Simulation summary

PBE0 predicts that monoclinic Ca16CeO32Si7 [Pm] has a formation energy from the elements of -3.2 eV per atom.

r²SCAN gives the (100) surface of NdAlO3 [I4/mcm] a surface formation energy of 1.6 J m⁻².

r²SCAN+rVV10 gives rhombohedral C9F2KSc4Zr6 [R-3m] a bulk modulus B of 158 GPa.

HSE06 gives hexagonal strontium oxide [P63/mmc] a computed minimum direct band gap of 4.03 eV, a computed fundamental gap including spin–orbit effects of 4.03 eV, a ρ_calc of 4.26 g/cc and an E_compound − E_competing phases of 63 meV/atom. Measurements on SrO (NaCl type, Fm-3m) find a band gap of 6.0 eV (approximate). Measurements on SrO (phase not stated) find a smallest direct gap of 5.79 eV (2 K, at X). Measurements on SrO (rock-salt, Fm-3m) find a density of 5.1 g/cm³.

r²SCAN predicts that KLiCe2O5 [I4/mcm] has a ρ_calc of 5.48 g/cc and a crystal binding energy relative to isolated atoms of 5.71 eV per atom.

r²SCAN predicts that monoclinic Co16Ge12Nb15Si4Ti [Pm] has a net magnetization of 0.0 Bohr magnetons per atom.

r²SCAN predicts that orthorhombic Al2BeGaGeN5 [Cmc21] has a bulk modulus B of 205 GPa.

r²SCAN predicts that tetragonal K2Te14Zn13 [P-4m2] has a modulus of rigidity of 23 GPa and a Young's modulus E of 57 GPa.

r²SCAN predicts that LiSc3Al2 [Fd-3m] has a ρ_calc of 2.72 g/cc, an E_compound − E_competing phases of 63 meV/atom, a crystal binding energy relative to isolated atoms of 3.76 eV per atom and an electronic density of states at the Fermi level N(EF) of 0.84 per eV per atom.

r²SCAN predicts that orthorhombic CoLa3 [Pnma] has a cell volume per atom of 30 Å3/atom.

r²SCAN+rVV10 gives cubic aluminum antimonide [F-43m] a formation energy from the elements of -0.2 eV per atom. In the lab, AlSb (F-43m) shows a formation enthalpy of -50.2 kJ/mol (cubic, 298 K).

r²SCAN gives the (01-11) surface plane of trigonal HfN2Zn [P3m1] a surface formation energy of 1.5 J m⁻².